gaseous B(SiH3), name: (silyl)boron
functional: ωB97M-V without VV10//ωB97X-D3(BJ)
remark: not checked against measurements; a structure keeps a stray imaginary mode
mean static electronic polarizability volume α′: 8.10 Å³

monoclinic zirconia, vacancy–carbon complex (VO–CO), charge 0, on the O site with 3 Zr at 2.05 to 2.16 Å and the O site with 4 Zr at 2.15 to 2.27 Å, atom: O with 4 Zr at 2.05 to 2.31 Å, 4.1 Å from the defect
functional: HSE06 ΔSCF on r2SCAN geometries
remark: such values missed their lab check
O 1s XPS chemical shift vs. the equivalent site in the defect-free crystal: 0.37 eV
O 1s core-level binding energy shift relative to the average over O sites in the perfect crystal: 0.62 eV

cyclo[CH(O)CH2CH2CHCHCH2CH2CH] adsorbed on Ru(0001)
functional: optB88-vdW//rev-vdW-DF2
remark: the same calculation in rev-vdW-DF2 missed its lab check
reaction energy to form it from the gases H₂O, CH₄ and H₂: 6.34 eV

gaseous YH(vinyl)2, name: hydridodivinylyttrium
functional: ωB97M-V//ωB97X-D3(BJ)
E(cation, rearranged minimum) − E(cation, neutral geometry): -3.57 eV
E(anion, optimized) − E(anion, neutral geometry): -0.21 eV

bare Cu(111) as against amorphous SiO₂ with 4.1 × 10¹⁴ OH/cm², initial uptake of HfCl4 after the inhibitor CF3COOH (100 Pa; a layer with a one-molecule gap in each cell wherever it stays), precursor partial pressure 10 Pa
functional: transition-state theory on optB88-vdW//r2SCAN+rVV10 (no better than guessing on published processes)
remark: r2SCAN+rVV10 missed its lab check on sticking probabilities; first steps on ideal surfaces, not a film's selectivity; one patch of a glass that a learned potential made; the limits are for a further step that takes 1 s or no time; the slab has a lower form; this approach missed its lab check on selectivity; uptake on Cu(111) is rough
lower limit of log10 r_uptake(Cu(111)) − log10 r_uptake(SiO₂) at 150 °C: -2.9
orders of magnitude by which uptake on Cu(111) is faster than on SiO₂ at 150 °C, upper limit: -1.2

an isolated pair of neutral Ag and Sn atoms, lowest electronic state found, spin-unrestricted
functional: scalar-relativistic r2SCAN
⟨S^2⟩ at 0.35 Å separation: 3.77
⟨S^2⟩ at 0.4 Å separation: 0.76
⟨S^2⟩ at 0.45 Å separation: 0.77
⟨S^2⟩ at 0.5 Å separation: 1.76
⟨S^2⟩ at 0.6 Å separation: 0.76
⟨S^2⟩ at 0.7 Å separation: 0.79

a single Ru adatom on one layer of pseudomorphic Ag on W(110)
functional: RPBE
remark: not checked against measurements; the clean slab's structure differs between functionals; the added element's arrangement is assumed
E_a for hopping along the fast-diffusion direction: 0.231 eV
activation energy for adatom exchange with a surface atom: 0.440 eV

aqueous half-reaction [MnO4]⁻ + e⁻ ⇌ [MnO4]²⁻
functional: LC-ωPBE-D3(BJ)/SMD//B3LYP-D4 with no outer waters and a literature proton hydration energy
remark: the same calculation in ωB97M-V/SMD missed its lab check; the method's mean absolute error on like measurements is 0.44 V
standard redox potential (vs. SHE): 0.79 V

amorphous InGaZnO_x (In/Ga/Zn molar ratio 2/2/1), Ga atom (bonded to 4 O at 1.82 to 1.89 Å) (the higher in coupling of 2 such), non-defective cell, melt-quench realization 1
functional: LAK on r2SCAN geometries
remark: such values missed their lab check; a learned potential made the glass
quadrupole interaction constant C_Q of the ⁷¹Ga nucleus: 9.1 MHz

gas-phase reaction Al(C2H5)2F → AlH(C2H5)F + C2H4
functional: rev-vdW-DF2//PBE0-D3(BJ)
remark: the same calculation in ωB97M-V missed its lab check on main-group barriers
transition-state enthalpy relative to reactants at 298 K, one step: 120.3 kJ mol⁻¹

Σ19 (32-50)[0001] symmetric tilt grain boundary in hcp Hf
functional: RPBE
remark: the same calculation in r2SCAN missed its lab check; may depend on the cell's size
grain boundary energy: 0.575 J/m^2

Si-H bond breaking in Si(OH)F₂-H (etchant: HF, solvent: water), 3 extra explicit H2O, [etchant] = 1 M, associative alternative to the lowest pathway found
functional: PBE0-D3(BJ)/SMD//B3LYP-D4
remark: this method missed its lab check
activation free energy at 25 °C (largest rise from the reactants or any earlier minimum): 64.7 kJ mol⁻¹

low quartz (silica), platinum in an interstitial position (Ptᵢ), charge -1, spin 1/2, about C1 symmetry, nucleus: Pt with 1 Si at 2.20 Å and 2 O at 2.34 to 2.35 Å, part of the defect and with the most spin
functional: HSE06 hybrid DFT
remark: transition-metal guests' couplings missed their lab check; this charge is never the stable one; much of the isotropic part may be the PAW potential's error; the orbital term is left out, and may be large
average of the three principal values of the ¹⁹⁵Pt hyperfine tensor: 14714 MHz

bare (110)-oriented molybdenum surface, Si atom (in C3H9Si; bonded to 3 C, and to 3 Mo of the surface) of reacted SiMe3Cl (split into C3H9Si (on Mo) and Cl (on Mo)), surface coverage 0.89 nm⁻²
functional: r2SCAN+rVV10
remark: other products may be lower
smallest bonded Si–C distance: 1.89 Å
distance from Si to its farthest bonded C neighbor: 1.92 Å
minimum Si–Mo bond distance to the substrate: 2.64 Å
longest Si–Mo bond length to the surface: 2.75 Å
vertical position with respect to the top non-H surface atom prior to adsorption: 2.2 Å

Sr3Ir4Sn4 (I-43m), r2SCAN structure
functional: LAK
ρ₀λ product (constant mean free path approximation): 29.8 ×10⁻¹⁶ Ω m²

bixbyite indium oxide, fluorine–fluorine complex (Fᵢ–F_O), lowest-energy configuration for each charge state
functional: HSE06 hybrid DFT
remark: not checked against measurements
defect relaxation volume for q = 0: 7.5 Å³
lower bound over defect orientations of the formation energy change per unit tensile biaxial strain in the (001) plane, defect charge 0: -106 meV/%
upper bound over defect orientations of the formation energy change per unit tensile biaxial strain in the (001) plane, defect charge 0: -68 meV/%
rate of change of the formation energy with uniaxial-stress tensile strain along [110], q = 0, lowest value over orientations: -61 meV/%
strain derivative of the defect formation energy for uniaxial stress along [110] (tensile strain positive), charge state 0, maximum over defect orientations: 3 meV/%

missing oxygen atom in amorphous In-Ga-Zn oxide with In, Ga and Zn in the atomic ratio 2:1:3, 162-atom cell, configuration 5
functional: HSE06 + transition-state theory with r2SCAN prefactors
remark: a learned potential made the glass; not checked against measurements
lg(D / cm² s⁻¹) at 100 °C for q = +2: -20.9
lg(D / cm² s⁻¹) at 200 °C for q = +2: -17.0
lg(D / cm² s⁻¹) at 300 °C for q = +2: -14.5
lg(D / cm² s⁻¹) at 400 °C for q = +2: -12.6

dissociation of Al(CH₃CH(CH₂)CH₃)F* into AlF* and CH₃CH(CH₂)CH₃* on Al/Ir-terminated IrAl(110)
functional: RPBE//rev-vdW-DF2
forward barrier E_a,fwd, referenced to the adsorbed reactant: 1.02 eV

InGaZnO₄ in the amorphous state, O atom (bonded to 1 In, 1 Ga and 2 Zn; 2.64 Å from the defect) at an O vacancy holding two H (charge 0; as two H on metals; the missing O was bonded to 1 Ga and 3 Zn; nearest metals Zn at 1.7 Å, Zn at 1.9 Å, Zn at 2.5 Å, Ga at 3.1 Å and In at 3.4 Å)
functional: r2SCAN meta-GGA
remark: not checked against measurements; a learned potential made the glass; with the core hole its sign may differ
initial-state O 1s core-level binding energy shift relative to the O average in the defect-free film: 0.73 eV
initial-state ΔBE(O 1s) vs. the same atom without the defect: 0.02 eV

HCO adsorbed on the Ir(211) surface
functional: r2SCAN+rVV10//rev-vdW-DF2
remark: the same calculation in rev-vdW-DF2 missed its lab check
reaction energy to form it from the gases CH₄, H₂O and H₂: 0.71 eV

FeSi-type ruthenium monosilicide, nickel in an interstitial position (Niᵢ)
functional: DD-RSH-CAM
remark: an unsure finite-size correction; a lower state may be missing; this method missed its lab check on levels
zero-phonon line energy E_ZPL for capture of an electron by the defect with charge +1: 0.30 eV
E_rel (e⁻ capture at q = +1): 0.06 eV
PL peak position for radiative electron capture by the +1 charge state: 0.24 eV
PL FWHM (300 K, electron capture, initial charge +1): 0.13 eV

Ta₂O₅ in the amorphous state, one H2O molecule, guest in the most stable position of one cell, its centre 2.08 Å from the nearest atom of the empty glass, nearest guest–host pair H–O at 1.52 Å
functional: r2SCAN+rVV10
remark: not checked against measurements; a learned potential made the glass; for the intact gas, which may also react with the glass
insertion energy (from the gas phase, negative when bound): -1.32 eV
zero-point energy (ZPE) contribution to the energy of solution: 0.10 eV

the reaction SiBrCl2* → SiCl2* + Br* on Si-terminated C54-TiSi2(111)
functional: harmonic transition-state theory on rev-vdW-DF2
remark: this method missed its lab check on barriers
log10 of the forward rate constant in s⁻¹ at 200 °C: 11.2
log10 of the forward rate constant in s⁻¹ at 300 °C: 11.4
log10 of the forward rate constant in s⁻¹ at 400 °C: 11.6
lg(k_rev/s⁻¹) at 300 °C, site-normalised, unit coverages: 10.6

bare MgO(100), surface O atom (bonded to 5 Mg, and to Al of the adsorbate; 0.2 Å above the adsorbate-free surface's top heavy atom) beside intact adsorbed AlMe3, coverage 0.71 per nm²
functional: r2SCAN+rVV10
smallest bonded O–Mg distance: 2.18 Å
distance from O to its farthest bonded Mg neighbor: 2.37 Å
interatomic distance of the O-Al bond (substrate to adsorbate): 1.86 Å